Formula; Case; Functional; Remark; Result
Mg on an interfacial Si site (coincidence interface, Si-terminated CoSi₂(111) / N-terminated WC-type TaN(0001)); one solute atom per 0.86 nm², matched at 7:12 surface cells, rotated by 10.9°, TaN strained by -2.2% and -2.2%; PBEsol; "the same calculation in r2SCAN missed its lab check; an idealized interface, with no sites tried inside the TaN; a lower structure may exist; the clean interface may be only metastable; the conductor would break within itself first; the fracture surfaces are metastable"; Rice-Wang strengthening energy per solute atom (positive = strengthening, negative = embrittling), solute remaining on the CoSi₂ surface 0.10 eV
platinum at the coincidence-lattice interface between Mo(110) and bcc Ta(110); one solute atom per 0.63 nm², matched at 9:8 surface cells, rotated by 19.5°, Ta strained by 1.1% and 1.1%; r2SCAN; "this method missed its lab check; an idealized interface, with no sites tried inside the Ta; an atom of the conductor has entered the other material"; "ΔW_sep per solute atom (Rice-Wang), solute on the Ta fracture surface, negative for embrittlement -1.53 eV; change in ideal work of separation per area, solute remaining on the Ta surface -0.39 J m-2"
magnesium at the coherent interface between copper (111) and bilayer hexagonal BN; one solute atom per 0.66 nm², matched at 1:1 surface cells, rotated by 0°, BN strained by 0.7% and 0.7%; RPBE+D4; "the same calculation in r2SCAN missed its lab check; an idealized interface, with no sites tried inside the BN; its dispersion energy is unsure; its electronic state is unsure; includes a transfer of charge that parted faces wouldn't have"; Rice-Wang strengthening energy per solute atom (positive = strengthening, negative = embrittling), solute remaining on the BN surface 1.52 eV
O solute at the Σ5(210)[001] STGB in fcc Ag; one solute atom per 0.75 nm²; r2SCAN; only its sign was checked against measurements; "solute-induced change in the work of separation per solute atom in the Rice-Wang model, solute staying where cleavage leaves it (negative = embrittling) -0.30 eV; areal change in separation energy caused by the solute, with no solute rearrangement to other sites on the fracture surface -0.06 J m-2"
Ge at the coincidence interface of Mo(110) with β-Si3N4(0001); one solute atom per 1.05 nm², matched at 15:2 surface cells, rotated by 19.5°, Si3N4 strained by 3.6% and 1.5%; r2SCAN; "this method missed its lab check; an idealized interface, with no sites tried inside the Si3N4; the fracture surfaces are metastable; the parted face has a broken bond, near which the guest sits; includes a transfer of charge that parted faces wouldn't have"; "Rice-Wang strengthening energy per solute atom (positive = strengthening, negative = embrittling), solute remaining on the Si₃N₄ surface -0.37 eV; shift in the work of separation per unit interface area due to segregation, for cleavage leaving the solute on Si₃N₄ -0.06 J m-2"
W atom at the Cu/Ta₂N coincidence interface with Cu(111) parallel to Ta-terminated trigonal Ta₂N(0001); one solute atom per 0.72 nm², matched at 13:9 surface cells, rotated by 13.9°, Ta2N strained by -1.2% and -1.2%; RPBE; "the same calculation in r2SCAN missed its lab check; an idealized interface, with no sites tried inside the Ta2N; the conductor would break within itself first"; Rice-Wang strengthening energy per solute atom (positive = strengthening, negative = embrittling), solute remaining on the Ta₂N surface 0.62 eV
C impurity at the Sigma 3 (112) symmetric tilt boundary about [11̄0] in bcc Ta; one solute atom per 0.80 nm²; PBEsol; only its sign in r2SCAN was checked against measurements; Rice-Wang strengthening energy per solute atom (positive = strengthening, negative = embrittling), solute in its most stable site on either fracture surface 0.38 eV
Ca solute at the Σ5(310)[001] STGB in fcc Cu; one solute atom per 0.81 nm²; PBEsol; only its sign in r2SCAN was checked against measurements; solute-induced change in the work of separation per solute atom in the Rice-Wang model, solute staying where cleavage leaves it (negative = embrittling) -0.64 eV
Sn at the coincidence interface between Mo(110) and bilayer graphene; one solute atom per 1.12 nm², matched at 16:22 surface cells, rotated by 6.2°, graphene strained by -0.1% and -2.6%; rev-vdW-DF2; "the same calculation in r2SCAN missed its lab check; an idealized interface, with no sites tried inside the graphene"; Rice-Wang strengthening energy per solute atom (negative if embrittling) with the solute on the graphene fracture surface 3.63 eV
P at the Σ11 (113)[1-10] symmetric tilt grain boundary in bcc Mo; one solute atom per 0.99 nm²; RPBE; only its sign in r2SCAN was checked against measurements; Rice-Wang strengthening energy per solute atom (positive = strengthening, negative = embrittling), solute in its most stable site on either fracture surface -0.79 eV
interfacial B in the Cu(111)/N-TaN(0001) coincidence interface (N-terminated TaN, WC structure type); one solute atom per 0.66 nm², matched at 4:3 surface cells, rotated by 30°, TaN strained by -0.6% and -0.6%; r2SCAN; "this method missed its lab check; an idealized interface, with no sites tried inside the TaN; the fracture surfaces are metastable"; "ΔW_sep per solute atom (Rice-Wang), solute on the Cu fracture surface, negative for embrittlement 1.31 eV; change in ideal work of separation per area, solute remaining on the Cu surface 0.32 J m-2"
Al at the coincidence interface of Ir(111) with Al-terminated α-Al2O3(0001); one solute atom per 0.77 nm², matched at 3:1 surface cells, rotated by 30°, Al2O3 strained by -1.1% and -1.1%; r2SCAN; "this method missed its lab check; an idealized interface, with no sites tried inside the Al2O3; the cell's two interfaces act on each other across the thin layer"; "ΔW_sep per solute atom (Rice-Wang), solute on the Ir fracture surface, negative for embrittlement 0.55 eV; change in ideal work of separation per area, solute remaining on the Ir surface 0.11 J m-2"
Cl substituting for Si at the coincidence interface of tetragonal MoSi2(110) with N-terminated WC-type TaN(0001); one solute atom per 0.71 nm², matched at 4:9 surface cells, rotated by 0.1°, TaN strained by 2.8% and 2.5%; PBEsol; "the same calculation in r2SCAN missed its lab check; an idealized interface, with no sites tried inside the TaN; the fracture surfaces are metastable"; Rice-Wang strengthening energy per solute atom (positive = strengthening, negative = embrittling), solute remaining on the TaN surface -2.25 eV
Sb at the coincidence interface of Mo(001) with TiN(001); one solute atom per 0.79 nm², matched at 8:9 surface cells, rotated by 45°, TiN strained by -0.7% and -0.7%; PBEsol; "the same calculation in r2SCAN missed its lab check; an idealized interface, with no sites tried inside the TiN"; Rice-Wang strengthening energy per solute atom (positive = strengthening, negative = embrittling), solute remaining on the TiN surface 1.16 eV
P substituting for Al at the coincidence θ-CuAl₂–TaN interface (Al-terminated CuAl₂(001), Ta-terminated WC-type TaN(0001)); one solute atom per 1.08 nm², matched at 3:15 surface cells, rotated by 15°, TaN strained by 0.1% and -3.7%; PBEsol; "the same calculation in r2SCAN missed its lab check; an idealized interface, with no sites tried inside the TaN; may depend strongly on the coverage; the conductor would break within itself first; the fracture surfaces are metastable"; Rice-Wang strengthening energy per solute atom (positive = strengthening, negative = embrittling), solute remaining on the CuAl₂ surface -0.81 eV
Mn substituting for Si at the Σ5 (310)[001] symmetric tilt grain boundary in fluorite CoSi2; one solute atom per 0.89 nm²; RPBE; "not checked against measurements; the fracture surfaces are metastable; the host has moments that may be an artifact"; Rice-Wang strengthening energy per solute atom (positive = strengthening, negative = embrittling), solute in its most stable site on either fracture surface -1.07 eV
Ni-site Cu at the commensurate NiAl(110)/3C-SiC(111) heterointerface, Si-terminated on the SiC side; one solute atom per 1.16 nm², matched at 10:14 surface cells, rotated by 10.9°, SiC strained by 1.4% and -0.6%; RPBE; "the same calculation in r2SCAN missed its lab check; an idealized interface, with no sites tried inside the SiC"; Rice-Wang strengthening energy per solute atom (positive = strengthening, negative = embrittling), solute remaining on the NiAl surface -0.12 eV
Ti→Ta substitution at the coincident-site-lattice interface of C54 TiSi₂(001) and cubic 3C-SiC(111) (Si-terminated); one solute atom per 0.59 nm², matched at 3:7 surface cells, rotated by 10.7°, SiC strained by 1.6% and 1%, with a the shortest axis and c the longest; RPBE; "the same calculation in r2SCAN missed its lab check; an idealized interface, with no sites tried inside the SiC"; Rice-Wang strengthening energy per solute atom (positive = strengthening, negative = embrittling), solute remaining on the TiSi₂ surface 0.00 eV
V impurity at the (101̄2) symmetric tilt boundary with [12̄10] tilt axis in hexagonal close-packed Ru; one solute atom per 0.69 nm²; PBEsol; only its sign in r2SCAN was checked against measurements; Rice-Wang strengthening energy per solute atom (positive = strengthening, negative = embrittling), solute in its most stable site on either fracture surface -0.05 eV
Cu_Ni substitutional defect at the coincidence interface of NiSi₂(111) terminated by Si and TiN(111) terminated by Ti; one solute atom per 0.88 nm², matched at 7:12 surface cells, rotated by 10.9°, TiN strained by -2.8% and -2.8%; RPBE; "the same calculation in r2SCAN missed its lab check; an idealized interface, with no sites tried inside the TiN; the conductor would break within itself first"; Rice-Wang strengthening energy per solute atom (positive = strengthening, negative = embrittling), solute remaining on the TiN surface 0.94 eV
C on the Si site at the tetragonal MoSi₂(110)/Ti(0001) coincidence interface; one solute atom per 0.71 nm², matched at 4:9 surface cells, rotated by 0.1°, Ti strained by 2.8% and 2.5%; PBEsol; "the same calculation in r2SCAN missed its lab check; an idealized interface, with no sites tried inside the Ti; a lower structure may exist; a lower, rearranged form isn't counted; the conductor would break within itself first"; ΔW_sep per solute atom (Rice-Wang), solute on the Ti fracture surface, negative for embrittlement -1.02 eV
Al at the Σ9 (114)[1-10] symmetric tilt grain boundary in bcc W; one solute atom per 0.85 nm²; PBEsol; only its sign in r2SCAN was checked against measurements; solute-induced change in the work of separation per solute atom in the Rice-Wang model, solute staying where cleavage leaves it (negative = embrittling) -1.20 eV
Cu_Si substitutional defect at the coincidence-site interface of B20-type CoSi(001) and Ti-terminated TiN(111); one solute atom per 1.15 nm², matched at 6:15 surface cells, rotated by 0°, TiN strained by 1.5% and -2.4%; PBEsol; "the same calculation in r2SCAN missed its lab check; an idealized interface, with no sites tried inside the TiN; the interface was relaxed in a higher electronic state; the conductor would break within itself first"; Rice-Wang strengthening energy per solute atom (positive = strengthening, negative = embrittling), solute remaining on the TiN surface 1.73 eV